Computed values

Calculations on MnP5Si (P1, triclinic) with PBEsol yield a G-modulus of 109 GPa and a Young's modulus of elasticity of 260 GPa.
Calculations on Zr2CN (R-3m) with r2SCAN yield a G-modulus of 180 GPa and a Young's modulus of elasticity of 435 GPa.
Calculations on Zr3Be2Ge2 (zirconium beryllium germanide) (Immm, orthorhombic) with r2SCAN yield a G-modulus of 106 GPa and a Young's modulus of elasticity of 253 GPa.
Calculations on tungsten sulfoselenide (WSeS) (P-3m1, trigonal) with r²SCAN+D4 yield a G-modulus of 30 GPa and a Young's modulus of elasticity of 75 GPa.
Calculations on As3SbSn2Zn2 (C2, monoclinic) with r²SCAN+rVV10 yield a G-modulus of 33 GPa and a Young's modulus of elasticity of 84 GPa.
Calculations on MgV2Co3Sb3 (magnesium vanadium cobalt antimonide) (Imm2, orthorhombic) with r2SCAN yield a G-modulus of 78 GPa and a Young's modulus of elasticity of 198 GPa.
With r²SCAN+rVV10, we obtain for ordered Mg0.75Zn0.25O (Pm-3m, cubic) a G-modulus of 121 GPa and a Young's modulus of elasticity of 296 GPa.
With r2SCAN, we obtain for FeNiSb6 (iron nickel antimonide) (C2/m, monoclinic) a G-modulus of 61 GPa and a Young's modulus of elasticity of 148 GPa.
Calculations on NaBeP (sodium beryllium phosphide) (P-6m2, hexagonal) with r²SCAN+rVV10 yield a G-modulus of 38 GPa and a Young's modulus of elasticity of 93 GPa.
With r²SCAN+rVV10, we obtain for Ta9IrSb2 (P-3c1) a G-modulus of 105 GPa and a Young's modulus of elasticity of 272 GPa.
Calculations on ordered Ga0.5Al0.5N (Pmc21, orthorhombic) with r2SCAN yield a G-modulus of 122 GPa and a Young's modulus of elasticity of 306 GPa.
Calculations on Sc23VO32 (scandium vanadium oxide) (P4/mmm, tetragonal) with r2SCAN yield a G-modulus of 121 GPa and a Young's modulus of elasticity of 300 GPa.